Simulation summary

[GGA-PBEsol] Lu2MnGeTe5 [P3m1] (remark: doubtful: the gap is so narrow that the bands may be inverted): effective mass of electrons = 0.59 m_0
[GGA-PBEsol] rhombohedral perovskite cesium germanium bromide: effective mass of electrons = 0.11 m_0
[GGA-PBEsol] K2NbO6Ta [P4/mmm, no. 123], at 4 GPa (remark: doubtful): effective mass of electrons = 0.39 m_0
[GGA-PBEsol] Ga3AlSb4 [Pmm2], -0.75% uniaxial strain along [010] (remark: doubtful: the gap is so narrow that the bands may be inverted): effective mass of electrons = 0.02 m_0
[r²SCAN] hafnium disulfide [P-3m1, no. 164], in the HfSe2 lattice: effective mass of electrons = 0.77 m_0
[GGA-PBEsol] BrClInK [P4mm, no. 99]: effective mass of electrons = 0.33 m_0
[LDA+SOC] zinc-blende BP [F-43m]: effective mass of electrons = 0.31 m_0 [experiment: electron mass 0.67 m_e (zincblende, 300 K)]
[GGA-PBEsol] GeSi7 [P-43m, no. 215] (remark: doubtful: the gap is so narrow that the bands may be inverted): effective mass of electrons = 0.28 m_0
[GGA-PBE] MgO8SnTa2 [Amm2, no. 38], (010) plane strained biaxially by +0.5%: effective mass of electrons = 1.06 m_0
[revTPSS] BeLu2P2S [P-6m2, no. 187]: effective mass of electrons = 0.54 m_0
[GGA-PBEsol] AlGaIn2O6 [Cm, no. 8], (001) plane strained biaxially by -1%: effective mass of electrons = 0.22 m_0
[GGA-PBE] cubic CsPbBr3 [Pm-3m], +2.25% shear strain between [001] and [110]: effective mass of electrons = 0.23 m_0
[LDA] AuCl, sheet: effective mass of electrons = 2.75 m_0
[GGA-PBEsol] MgZnSe2 [R3m]: effective mass of electrons = 0.13 m_0
[GGA-PBEsol] N3Na3W [Cc, no. 9], (010) plane strained biaxially by +0.5%: effective mass of electrons = 0.80 m_0
[GGA-PBE] As2BGa [P-4m2, no. 115], at 4 GPa: effective mass of electrons = 0.24 m_0
[WC] PZT 50/50 [P4/mmm, no. 123], at 4.5 GPa (remark: doubtful): effective mass of electrons = 0.73 m_0
[r²SCAN] Ba2O6SbTa [R-3, no. 148]: effective mass of electrons = 0.46 m_0
[GGA-PBE] Mg5STe4 [I4/mmm, no. 139]: effective mass of electrons = 0.24 m_0
[LDA] PbGe3SSe3 [Pm]: effective mass of electrons = 0.31 m_0
[r²SCAN] O2SnZn [P4mm, no. 99]: effective mass of electrons = 0.53 m_0
[GGA-PBEsol] ScGaN2 [P3m1], +3.6% shear strain between [11-20] and [0001]: effective mass of electrons = 0.26 m_0
[r2SCAN+D3(BJ)] WMo3S6Se2 [Cm], +1.5% biaxial strain in the (100) plane: effective mass of electrons = 0.64 m_0
[rev-vdW-DF2] AlB3N4 [P-6m2, no. 187], at 2 GPa: effective mass of electrons = 0.58 m_0
[GGA-PBE] InN2Sc [P4/mmm, no. 123], -0.75% axial strain in the [001] direction: effective mass of electrons = 0.09 m_0
[PBEsol+D3(BJ)] AlAs2Ga [Cm, no. 8]: effective mass of electrons = 0.09 m_0
[rSCAN] LuO8ScTa2 [P2, no. 3]: effective mass of electrons = 1.76 m_0
[GGA-PBEsol] Mg4TiSnO8 [F-43m]: effective mass of electrons = 0.35 m_0
[r²SCAN] AlGaIn4P6 [Cm, no. 8], -3% axial strain in the [100] direction: effective mass of electrons = 0.16 m_0
[LAK] SSe5Sn3 [R3, no. 146], +1.5% biaxial (0001) strain at constant perpendicular cell length: effective mass of electrons = 0.33 m_0
[GGA-PBE] MnTe3Zn2 [Imm2, no. 44] (remark: not the ground state; doubtful): effective mass of electrons = 1.04 m_0
[PBEsol+D3(BJ)] clinoenstatite-type magnesium metagermanate, at 6 GPa: effective mass of electrons = 0.35 m_0